compound; system; functional; remark; result
reaction Co(iPr-amd)* → Co(CH3CH(CH3)NC(CH2)NCH(CH3)CH3)* + H* on Si-terminated CoSi2(111); iPr-amd: N,N'-diisopropylacetamidinate; rev-vdW-DF2; this method missed its lab check; activation barrier from the adsorbed reactant 1.62 eV
AlMe3 adsorbed on bare GaSb(110); adsorbed as the whole molecule, 0.63 per square nanometre; rev-vdW-DF2//r2SCAN+rVV10; the same calculation in r2SCAN+rVV10 missed its lab check; adsorption energy (against half a free Al2Me6 molecule) -0.33 eV
the gas-phase reaction InMe2(NEt2) → InHMe2 + EtN=CHMe; -; transition-state theory on r2SCAN-D4//PBE0-D3(BJ); not checked against measurements; "log10 of the high-pressure rate constant in s⁻¹ (200 °C) 0.7; log10 of the high-pressure rate constant in s⁻¹ (300 °C) 3.0; log10 of the high-pressure rate constant in s⁻¹ (400 °C) 4.6"
Si(100)-(2×1), with one F on each dimer atom; one impact of a neutral 25 eV Ar atom, incident along the normal, aimed at a point 0.1 Å from the middle of the widest gap between the top atoms, on a line that passes 1.89 Å from Si 1.2 Å below the top and 0.15 Å from Si 2.5 Å below the top, slab at 0 K, depths below the host's highest atom, negative above it; r2SCAN molecular dynamics; one trajectory, not a mean; "kinetic energy of the slab (at 37.6 fs) 0.57 eV; kinetic energy of the slab (at 46 fs) 5.66 eV; kinetic energy of the slab (at 130.5 fs) 4.29 eV; kinetic energy of the slab (at 256.5 fs) 5.75 eV; kinetic energy of the slab (at 424.5 fs) 3.78 eV; kinetic energy of the slab (at 550.5 fs) 2.40 eV"